Simulation summary

Crystal  Symmetry  Case  Theory  Ionization energy [eV]
YNiO3  Pnma  (100) surface, 8.2 Å film  r²SCAN  5.74